Calculated properties

We ran RPBE ΔSCF on r2SCAN+rVV10 geometries on a surface Ru atom (bonded to 2 H and 9 Ru, and to O of the adsorbate; level with the adsorbate-free surface's top heavy atom; one of 3 alike) beside reacted RuO4 (turned into HO4Ru (with H from the slab, on Ru)) on Ru(0001) slab with H adatoms in threefold fcc sites at full monolayer coverage (areal coverage of 0.99 per square nanometer) (remark: its lab check passed, but had no case like this; other products may be lower) and found that its Ru 3d5/2 XPS peak position on a Fermi-referenced binding-energy scale calibrated with one measured line is 279.93 eV and its ΔBE(Ru 3d5/2) vs. the substrate peak is -0.07 eV.